Simulation summary

crystal	symmetry	case	theory	result	experimental value
V8Rh	I4/mmm	+1.2% uniaxial strain along [001]	r2SCAN	lattice constant a 8.882 Å; length of lattice vector c 3.024 Å; density ρ 7.106 g cm⁻³; average nearest-neighbor distance 2.561 Å; shortest Rh–X distance (X in the first shell) 2.608 Å; d<sub>max</sub> from Rh to its first coordination shell 2.608 Å	-
Cd2HgSSe2	P3m1	-	r2SCAN	lattice constant a 4.287 Å; length of lattice vector c 10.51 Å; density ρ 6.109 g cm⁻³; average nearest-neighbor distance 2.608 Å	-
intermetallic Mg<sub>2</sub>HfZr<sub>7</sub>Zn<sub>2</sub>	I4mm	[001] axis strained uniaxially by +1%	r2SCAN	lattice constant a 4.534 Å; length of lattice vector c 25.44 Å; density ρ 6.327 g cm⁻³; average nearest-neighbor distance 3.023 Å; shortest Hf–X distance (X in the first shell) 2.893 Å; d<sub>max</sub> from Hf to its first coordination shell 3.206 Å	-
intermetallic CaMgAu<sub>2</sub>Ga	F222	-	r2SCAN	lattice constant a 5.869 Å; cell length b 5.867 Å; length of lattice vector c 12.24 Å; density ρ 8.319 g cm⁻³; average nearest-neighbor distance 2.788 Å; average distance from Ga to its 8 nearest neighbors 2.804 Å	-
NiSn4	I4/mmm	-2.4% biaxial strain in the (001) plane	r2SCAN	lattice constant a 4.280 Å; length of lattice vector c 12.42 Å; density ρ 7.787 g cm⁻³; average nearest-neighbor distance 2.671 Å; shortest Sn–X distance (X in the first shell) 2.671 Å; d<sub>max</sub> from Sn to its first coordination shell 3.198 Å	-
CuAsS	P-3m1	-	r2SCAN	lattice constant a 3.758 Å; length of lattice vector c 9.428 Å; density ρ 4.911 g cm⁻³; average nearest-neighbor distance 2.263 Å; shortest S–X distance (X in the first shell) 2.165 Å; d<sub>max</sub> from S to its first coordination shell 2.260 Å	CuAsS (lautite, Pna21): density = 4.9 g/cm³ (measured)
intermetallic Sc<sub>3</sub>HfAl<sub>8</sub>	P3m1	-	r2SCAN	lattice constant a 5.294 Å; length of lattice vector c 8.755 Å; density ρ 4.135 g cm⁻³; average nearest-neighbor distance 2.772 Å	-
RuAsTe	P2<sub>1</sub>/c	-	HSE06	lattice constant a 6.336 Å; cell length b 6.293 Å; length of lattice vector c 6.387 Å; density ρ 8.633 g cm⁻³; average nearest-neighbor distance 2.493 Å; conventional unit-cell parameter β 113.5 degrees	density = 8.58 g/cm³ (arsenopyrite type, 298 K, X-ray density)